Task: estimate the r²SCAN result for the (110) surface of thortveitite (Sc2Si2O7) [C2/m].
Answer: adsorption energy of H2O -1.18 eV